First-principles data

Cu3 Ga2 Pd4 [P-3m1, trigonal] by HISS → calculated E_gap 0.00 eV
Ni1 Sc1 Ti1 [P-62m, hexagonal], Nb on the Sc site (Nb_Sc), 1 in 9 by HSE06 → density of states within about 0.4 eV of the Fermi energy 0.469 states/eV per atom
L12 Pd3Sn [Pm-3m], Au substituting for Sn, 12.5% Au by HSE06 → calculated highest occupied to lowest unoccupied eigenvalue gap 0.000 eV
Cu2 Ge3 Si1 Sr2 [Pm, monoclinic] by r²SCAN (remark: doubtful: this method may have relaxed the cell to another structure than the given one) → mixing energy relative to SrCuSi2 and SrCuGe2 in the Cmcm structure 4.787 meV atom⁻¹
Ba2 Co1 S6 U1 [Fm-3m, cubic], neutral Co monovacancy (V_Co), 40-atom cell, from the pure elements by PBEsol → defect formation energy 1.08 eV
Si5 Sr3 [P31m, trigonal], neutral Si monovacancy (V_Si) (8-fold site), 48-atom cell by PBEsol → density of states within about 0.4 eV of the Fermi energy 0.341 states/eV per atom
Pu1 Te2(100) surface [P4/nmm, tetragonal], 10.9 Å film by PBEsol → γ_surf 0.67 J m-2
CaAu2In [P63/mmc] by r²SCAN → lattice constant a 4.739 angstrom, unit cell dimension c 9.135 angstrom
Ga6 Ni4 Y1 [P-6m2, hexagonal] by r²SCAN → lattice constant a 6.867 angstrom, unit cell dimension c 3.897 angstrom
Al1 Ge2 La1 Ti1 [I-4m2, tetragonal] by r²SCAN → lattice constant a 4.109 angstrom, unit cell dimension c 12.03 angstrom
Cd1 Hg2 Mg1 Te4(11-20) surface [R3m, rhombohedral], 11.5 Å film by r²SCAN → electron affinity 4.13 eV
MnB [Cmcm], (100) surface, 8.7 Å film by HSE06 → total magnetic moment per atom 1.52 μ_B/atom